Computed values

Task: estimate the LDA result for a neutral V_Br center (site 2 of 6) in trigonal PbBr2 (lead bromide) in P3m1 (36-atom simulation cell, Br-rich chemical potentials) (remark: doubtful: it includes the strain energy of another functional's geometry).
Answer: defect formation energy 3.26 eV